First-principles data

According to r2SCAN, La2Ir2Zn3 [C2/m, no. 12] has an ωp of 3.34 eV, a r.m.s. Fermi speed of 4.15 ×10⁵ m/s, a figure of merit ρ0λ of 19.6 ×10⁻¹⁶ Ω m², a lowest Drude plasma frequency of 2.72 eV, a Drude plasma energy (maximum over directions) of 3.87 eV and a product of resistivity and electron mean free path along the most favourable axis of 15.4 ×10⁻¹⁶ Ω m².
According to r2SCAN+rVV10, Au5Ge2Te7 [C2, no. 5] has an ωp of 2.29 eV, a r.m.s. Fermi speed of 4.72 ×10⁵ m/s, a figure of merit ρ0λ of 47.0 ×10⁻¹⁶ Ω m², a lowest Drude plasma frequency of 1.94 eV, a Drude plasma energy (maximum over directions) of 2.55 eV and a product of resistivity and electron mean free path along the most favourable axis of 38.0 ×10⁻¹⁶ Ω m².
According to r2SCAN, Sc2W4Ge3C3 [C2/c] has an ωp of 3.25 eV, a r.m.s. Fermi speed of 3.64 ×10⁵ m/s, a figure of merit ρ0λ of 18.1 ×10⁻¹⁶ Ω m², a lowest Drude plasma frequency of 2.46 eV, a Drude plasma energy (maximum over directions) of 3.62 eV and a product of resistivity and electron mean free path along the most favourable axis of 14.6 ×10⁻¹⁶ Ω m².
At the r2SCAN level, Sc3Ni4Ge4 [Immm, no. 71] shows an ωp of 2.61 eV, a r.m.s. Fermi speed of 2.97 ×10⁵ m/s, a figure of merit ρ0λ of 23.7 ×10⁻¹⁶ Ω m², a lowest Drude plasma frequency of 2.01 eV, a Drude plasma energy (maximum over directions) of 3.22 eV and a product of resistivity and electron mean free path along the most favourable axis of 17.7 ×10⁻¹⁶ Ω m².
At the r2SCAN level, Ru5Rh [Cm, no. 8] shows an ωp of 7.16 eV, a r.m.s. Fermi speed of 5.67 ×10⁵ m/s, a figure of merit ρ0λ of 5.75 ×10⁻¹⁶ Ω m², a lowest Drude plasma frequency of 6.29 eV, a Drude plasma energy (maximum over directions) of 7.76 eV and a product of resistivity and electron mean free path along the most favourable axis of 5.10 ×10⁻¹⁶ Ω m².
At the r2SCAN level, AgTeSe2 [I4/mmm, no. 139] shows an ωp of 7.09 eV, a r.m.s. Fermi speed of 9.60 ×10⁵ m/s, a figure of merit ρ0λ of 10.6 ×10⁻¹⁶ Ω m², a lowest Drude plasma frequency of 7.09 eV, a Drude plasma energy (maximum over directions) of 7.11 eV and a product of resistivity and electron mean free path along the most favourable axis of 10.4 ×10⁻¹⁶ Ω m².
According to r2SCAN, Ca4NiGa [C2/c, no. 15] has an ωp of 2.25 eV, a r.m.s. Fermi speed of 3.03 ×10⁵ m/s, a figure of merit ρ0λ of 31.9 ×10⁻¹⁶ Ω m², a lowest Drude plasma frequency of 2.05 eV, a Drude plasma energy (maximum over directions) of 2.39 eV and a product of resistivity and electron mean free path along the most favourable axis of 28.0 ×10⁻¹⁶ Ω m².
According to r2SCAN, La4RuAg3 [P4/mmm, no. 123] has an ωp of 3.55 eV, a r.m.s. Fermi speed of 3.96 ×10⁵ m/s, a figure of merit ρ0λ of 16.6 ×10⁻¹⁶ Ω m², a lowest Drude plasma frequency of 2.78 eV, a Drude plasma energy (maximum over directions) of 3.88 eV and a product of resistivity and electron mean free path along the most favourable axis of 13.9 ×10⁻¹⁶ Ω m².